DFT results

With r²SCAN + Landauer transport, we obtain for Mn substituting for Al at the Σ5 (310)[001] symmetric tilt grain boundary in θ-CuAl2 (2.2 solute atoms per nm²) (remark: this method missed its lab check on pure metals' clean boundaries; may include another fault beside the boundary; what a magnetic solute adds depends strongly on the functional; may not be converged) a specific resistance of one spin channel alone (spin up) of 1.23 fΩ m² and a specific resistance of one spin channel alone (spin down) of 1.32 fΩ m². Calculations on substitutional N on the O site in rhombohedral lanthanum aluminate (net spin 1 μB at charge +2 and 2 μB at charge +1, in a metastable form at charge +1) with r2SCAN (remark: one charge is never the lowest (negative U); a lower electronic state was found; such barriers missed their lab check, and real ones can be far lower) yield a classical capture barrier from the configuration-coordinate curves (hole capture at charge +1) of 1.44 eV.